Computed values

Q: What does r2SCAN+rVV10 give for Pt(001) on ZrSiO4(101)?
A: The equilibrium interfacial distance d_0 is 2.16 Å.

Q: What does r2SCAN+rVV10 give for W(110) on graphite-type C(0001)?
A: The equilibrium interfacial distance d_0 is 2.17 Å.

Q: What does r2SCAN+rVV10 give for In(101) on corundum-type In2O3(11−20)?
A: The equilibrium interfacial distance d_0 is 2.17 Å.

Task: estimate the r2SCAN+rVV10 result for Sb(0001) on LaAlO3(11−20).
Answer: equilibrium interfacial distance d_0 2.58 Å

Q: What does r2SCAN+rVV10 give for Co(0001) on Mo2N(001)?
A: The equilibrium interfacial distance d_0 is 2.14 Å.

Q: What does r2SCAN+rVV10 give for Pd(111) on V-ended V2AlC(0001) (211 MAX structure)?
A: The equilibrium interfacial distance d_0 is 2.13 Å.

Task: estimate the r2SCAN+rVV10 result for Co(0001) on Mo-ended Mo3Si(001) (A15 structure).
Answer: equilibrium interfacial distance d_0 1.47 Å

Q: What does r2SCAN+rVV10 give for Ag(111) on ZrO2(100) (polar orthorhombic hafnia structure)?
A: The equilibrium interfacial distance d_0 is 2.19 Å.

Task: estimate the r2SCAN+rVV10 result for Pd(111) on Mo5Si3(101).
Answer: equilibrium interfacial distance d_0 1.82 Å

Q: What does r2SCAN+rVV10 give for CuPd(110) on corundum-type In2O3(01−12)?
A: The equilibrium interfacial distance d_0 is 2.01 Å.

Task: estimate the r2SCAN+rVV10 result for Pt(111) on diamond-type C(001).
Answer: equilibrium interfacial distance d_0 1.93 Å

Q: What does r2SCAN+rVV10 give for Cu(111) on ZnO(10−10)?
A: The equilibrium interfacial distance d_0 is 2.05 Å.

Task: estimate the r2SCAN+rVV10 result for Tl(0001) on La-terminated La2SiO5(010).
Answer: equilibrium interfacial distance d_0 2.67 Å

Task: estimate the r2SCAN+rVV10 result for Pd(111) on Si-ended La2SiO5(010) (X1 oxyorthosilicate structure).
Answer: equilibrium interfacial distance d_0 1.96 Å

Q: What does r2SCAN+rVV10 give for Hf(0001) on NaCl(110)?
A: The equilibrium interfacial distance d_0 is 2.28 Å.

Task: estimate the r2SCAN+rVV10 result for RuAl(110) on Y2SiO5(001) (X2 oxyorthosilicate structure).
Answer: equilibrium interfacial distance d_0 1.78 Å